First-principles data

We ran DFT-r2SCAN on Ca3Pt8Y [No. 160] and found that its EFG Vzz (Y) is 0.27 ×10²¹ V/m² and its asymmetry parameter η of the Y EFG tensor is 0.00.

When Sr3GeO5 [I4/mcm] is calculated with DFT-r2SCAN, the EFG Vzz (Ge) is -3.26 ×10²¹ V/m², the asymmetry parameter η of the Ge EFG tensor is 0.00, the Ge quadrupolar coupling magnitude is 15.4 MHz and the highest Ge NQR frequency is 2.57 MHz.